Calculated properties

We ran GFN1-xTB (tight binding) on Co4NiSi10 (I4/m) and found that its lowest Γ-point phonon frequency excluding acoustic modes (imaginary reported as negative) is 83.25 cm⁻¹. We ran GFN1-xTB (tight binding) on Sn7Si5 (P3m1) (uniaxial strain ε = -1.2% along [11-20]) and found that its volume is 28 A^3/atom.